| compound | symmetry | case | method | remark | result |
|---|---|---|---|---|---|
| (CH3)3CNH2* → (CH3)3CNH* + H* on Mo(110) precovered with 2.9 (CH3)3CN/nm² | - | 1.75 nm² cell | RPBE//rev-vdW-DF2 | - | transition-state energy referenced to the vapor-phase reactant 2.44 eV |
| OH-terminated m-ZrO2(001) (7.5 bridging OH nm⁻²) | - | adsorbed product of the step O-Hf(NMe2)3* + H2O → O-Hf(NMe2)2(OH)* + HNMe2 (earlier: Hf(NMe2)4 binds at O-H and loses NMe2 as HNMe2), coverage 0.93 per nm² | r²SCAN on r²SCAN+rVV10 geometries | the product may have lower forms | vacuum level (VL) shift due to the adsorbate, referenced to the adsorbate-free surface -0.31 eV |
| interstitial N near the interface of SiO2 on Si3N4 | - | 1.3 Å into the amorphous Si3N4 from interface 1, bonded to 1 N + 1 Si at charge +1, bonded to 1 N + 2 Si at charge -1, Fermi level at the VBM of amorphous Si3N4, against N2 molecules | HISS | one site in one model; not checked against measurements | formation energy (q = +1) 1.42 eV; formation energy (q = 0) 2.46 eV; formation energy (q = -1) 5.68 eV |
| hafnium dioxide (HfO2) | Pca21 | In at the Hf position, charge -2, spin 1/2, about C1 symmetry, nucleus: O with 3 Hf at 2.08 to 2.17 Å, 2.53 Å from the atom with the most spin | DD-PBE0 on HSE06 geometries | this charge is never the stable one; the electron may be partly the host's own; the sign means little, as η is near 1 | ¹⁷O quadrupolar coupling constant CQ -1.31 MHz |
| titanium aluminide (TiAl) | P4/mmm | L10 structure, in compression along [110], other stresses relaxed | r²SCAN | past the first instability in r2SCAN | shortest Ti–Ti bond length at peak stress among bonds present in the unstrained crystal 1.97 Å; max. Ti-Ti interatomic distance at max. stress (zero-strain neighbor list) 2.94 Å; shortest Al–Al bond length at peak stress among bonds present in the unstrained crystal 1.97 Å; max. Al-Al interatomic distance at max. stress (zero-strain neighbor list) 2.94 Å; shortest Ti–Al bond length at peak stress among bonds present in the unstrained crystal 2.88 Å; length of the longest original Ti–Al bond at the stress maximum 2.88 Å |
| N dangling bond (backed by two Si) near the interface of Si3N4 on GaN(1-100) | - | 3.1 Å into the amorphous Si3N4 from interface 1, total charge 0, reaction: N• + H2 → N-H + H | HISS | one path at one site in one model; not checked against measurements | activation energy of the forward reaction 0.28 eV; back-reaction barrier, Eb,rev 0.89 eV; reaction energy -0.60 eV |
| tungsten (W) | Im-3m | ordered alloy with Pb on 1 of 16 W sites, neutral W15Pb cell of symmetry Pm-3m | RPBE | - | average cell edge a reduced to the host unit cell 3.221 Å |
| wurtzite zinc(II) oxide | - | Pt at the Zn position, charge -1, spin 1/2, about Cs symmetry, nucleus: O with 3 Zn at 1.95 Å and 1 Pt at 2.29 Å, 2.29 Å from the atom with the most spin | PBEsol on HSE06 geometries | - | a_iso(¹⁷O) -100 MHz; uniaxial hyperfine constant b of the oxygen-17 nucleus (A∥ = a + 2b) -22.7 MHz; ¹⁷O quadrupolar coupling constant CQ -2.56 MHz; site spin magnetisation (Voronoi-cell integration) 0.153 electrons |
| the aqueous conversion of [WO(C2O4)(OH)(H2O)2] (distorted octahedral, doublet, ligand bound by 2 carboxyl O) to [WO(C2O4)(OH)(H2O)] (trigonal bipyramidal, doublet, ligand bound by 2 carboxyl O) | - | balanced by liquid water; ligand, in any protonation state: oxalate | ωB97M-V/SMD//B3LYP-D4 with no outer waters | not checked against measurements | standard Gibbs free energy change at 25 °C 15.8 kJ mol⁻¹ |
| OH-terminated amorphous InGaZnO4 (6.9 OH nm⁻²) | - | F atom (in a molecule with no bond to the surface; bonded to Cl) of intact adsorbed ClF3, coverage 0.86 per nm² | r²SCAN on r²SCAN+rVV10 geometries | one small patch, and a learned potential made the glass; the surface is metastable, as it has a lower form; at best metastable, as a reacted form is lower; less sure, as electrons probably drifted into a level that the hole pulls down | Q_Bader of F (final state, incl. core-hole charge) 0.01 e; extra electrons in the adsorbate's Bader volumes with the core hole relative to the ground state (overestimate of charge transfer) 0.25 |
| 4H-silicon carbide | P63mc | Ge at the Si position complexed with a vacant C site, 4H polytype, charge -2, on the C site with 4 Si at 1.89 Å and the Si site with 4 C at 1.89 to 1.90 Å | r²SCAN | such values missed their lab check; the frozen core may make Si's shifts 10 to 20% too large | initial-state Si 2p core-level binding energy shift relative to the pristine crystal for an atom 1.8 Å from the defect center -0.77 eV; initial-state contribution to the Si 2p XPS binding-energy shift from the pristine crystal, averaged over 2 atoms 2.4 Å from the defect centre -1.30 eV; initial-state Si 2p core-level binding energy shift relative to the pristine crystal for an atom 3.0 Å from the defect center -0.95 eV; initial-state Si 2p core-level binding energy shift relative to the pristine crystal for an atom 3.2 Å from the defect center -0.93 eV; initial-state Si 2p core-level binding energy shift relative to the pristine crystal for an atom 3.3 Å from the defect center -0.72 eV; initial-state Si 2p core-level binding energy shift relative to the pristine crystal for an atom 3.7 Å from the defect center -0.73 eV |
| a-InGaZnO (In:Ga:Zn = 3:2:1) | - | O atom (neighbours Ga at 1.91 Å (which has 5 O), In at 2.19 Å (6 O), In at 2.20 Å (5 O), In at 2.23 Å (5 O); 2.5 Å from the defect) at interstitial H (charge -1; as H on metal; nearest metals In at 1.8 Å, In at 2.2 Å, Zn at 2.8 Å, In at 3.2 Å and Ga at 3.4 Å) | r²SCAN | not checked against measurements; a learned potential made the glass; usually not the lowest form at this charge; without the cell's charged background, about 0.2 eV higher per unit of positive charge; with the core hole its sign may differ | initial-state O 1s core-level binding energy shift relative to the O average in the defect-free film -0.50 eV; defect-induced initial-state shift in the O 1s binding energy of the same atom -0.55 eV |
| 8-formula-unit SrTiO3 perovskite supercell with 6 Nd substituted for Sr and 6 Al for Ti | - | one quasi-random cell, stress-free | PBEsol | not checked against measurements | energy with respect to 0.25 SrTiO3 + 0.75 NdAlO3 in their perovskite phases 59.3 meV per formula unit |
| reaction NiCp2(g) + SiCl4(g) + 3 H2(g) → NiSi(s) + 2 CpH(g) + 4 HCl(g) | - | - | optB88-vdW//rev-vdW-DF2 | this method missed its lab check, putting depositions too far uphill | ΔE_elec of reaction 1.30 eV; Gibbs reaction energy at 200 °C, all gases at 1 bar each 0.53 eV; Gibbs reaction energy at 300 °C, all gases at 1 bar each 0.34 eV; Gibbs reaction energy at 400 °C, all gases at 1 bar each 0.16 eV |
| initially bare GaAs(110), after adsorbing 11.8 H per nm² | - | reaction 1/2 H2(g) → H(surface), 1.35 nm² cell | r²SCAN+rVV10 | this method missed its lab check on metals; a rebuilt layer, which a real surface needn't reach | average reaction energy from zero to this coverage -0.03 eV; mean reaction energy between 8.9 nm⁻² and this coverage 0.42 eV |
| O vacancy with added F near the interface of orthorhombic Hf0.5Zr0.5O2(100) on amorphous SiO2 | - | 3.0 Å into the orthorhombic Hf0.5Zr0.5O2 from interface 1 | r²SCAN | one site in one model; shallow levels aren't counted | stable charge across the gap of orthorhombic Hf0.5Zr0.5O2 1 e |
| Si2H6* → SiH3SiH2* + H* on the Si-terminated NiSi2(111) surface with 5.2 CH2CHCH2/nm² preadsorbed | - | 1.15 nm² cell | rev-vdW-DF2 | this method missed its lab check on clean surfaces' barriers; the surface itself rearranges; the layer rearranges into a lower form than its reference; the layer has a lower arrangement that the search missed; counts from the reactant's rearranged layer; the search may have missed a lower arrangement of the layer | activation energy (Ea) relative to the adsorbed reactant state 1.63 eV |
| ordered AlSb0.125As0.875 | F-43m | Cd at the Al position, an ordered alloy, on the 16e site with 3 As + 1 Sb neighbours at a mean 2.49 Å | DD-RSH-CAM | - | nearest-neighbour Cd–As distance, charge state 0 2.58 Å; displacement of Cd from the lattice site in charge state 0 0.14 Å; nearest-neighbour Cd–As distance, charge state -1 2.60 Å; displacement of Cd from the lattice site in charge state -1 0.09 Å |
| reactant complex of the gas-phase ligand exchange Co(tmeda)Cl2 + Al(C2H5)3 → Co(tmeda)(C2H5)Cl + Al(C2H5)2Cl | - | quartet; tmeda: tetramethylethylenediamine | ωB97X-D3(BJ) | - | cobalt–chlorine distance for the bond that the reaction cleaves 2.28 Å; Mayer bond index of the Co-Cl bond that the reaction cleaves 0.66; aluminum–carbon distance for the bond that the reaction cleaves 1.99 Å; Mayer bond index of the Al-C bond that the reaction cleaves 0.94; Co-C bond distance (bond that forms during the reaction) 3.36 Å; Mayer bond order for the cobalt–carbon bond established in the course of the reaction 0.05 |
| GaN(0001) with an Cl to top-Ga ratio of 3:4 | - | one impact of a neutral 50 eV Ar atom, incident along the normal, aimed at a point 0.1 Å from the highest atom, which is Cl, on a line that passes 0.13 Å from Cl 2.1 Å above the top and 0.40 Å from Ga at the top, slab at 0 K | r²SCAN molecular dynamics | one trajectory, not a mean | kinetic energy of the retained atoms at the end of the 475 fs run 13.01 eV; potential-energy increase ΔEp in the final frame, at 475 fs 20.34 eV; energy dissipated by the damping representing the surrounding solid by the end of the 475 fs run 13.26 eV |
| perovskite CaTiO3 with 1 Sc for Ti and 1 interstitial H in 8 formula units | - | lowest arrangement found, stress-free, space group P1, pseudocubic axes a ≤ b ≤ c | PBEsol | not checked against measurements; the cell is polar, so this may be a frozen ferroelectric's response; includes local shifts around the defects | ionic polarisation (point-charge model, formal valences) 10.8 μC/cm2 |
| 8-formula-unit BaTiO3 perovskite supercell with 1 Na substituted for Ba and 1 Ta for Ti | - | one quasi-random cell, stress-free, space group Cm, pseudocubic axes a ≤ b ≤ c | PBEsol | the same calculation in r2SCAN+rVV10 missed its lab check; the cell is polar, so this may be a frozen ferroelectric's response | polar soft-mode frequency ωSM along a 159 1/cm; soft-mode frequency ωs in the b direction 159 1/cm; wavenumber of the soft transverse optical phonon polarised along c 159 1/cm; a-axis soft-mode contribution normalized to the a-axis ionic dielectric constant 0.19; fractional soft-mode contribution to ε_ion along b 0.19; soft-mode fraction of the ionic dielectric constant along c 0.11 |
| Ge(111):H (1 H per top Ge) | - | etch step (*Ge)GeF3 → *GeF + GeF2(g) (GeF2 leaving; once the site has reacted with 2 HF), 1.25 nm² cell | rev-vdW-DF2//r²SCAN+rVV10 | r2SCAN+rVV10 missed its lab check on desorption; may include the relief of strain in an etched pit | reaction energy E_rxn with the separated products as the final state 0.73 eV |
| bare alpha-Al2O3 (0001) | - | surface Al atom (bonded to 3 O, and to Cl of the adsorbate; 0.4 Å above the adsorbate-free surface's top heavy atom) beside the adsorbed product of the step BCl3 → BCl2* + Cl*, coverage 0.73 per nm² | r²SCAN ΔSCF on r²SCAN+rVV10 geometries | its lab check passed, but had no case like this; its calibration, in a metal, may not carry over; the product may have lower forms | Al 2p3/2 binding energy (referenced to the vacuum level of the adsorbate-free surface, calibrated to one measured line) 80.00 eV |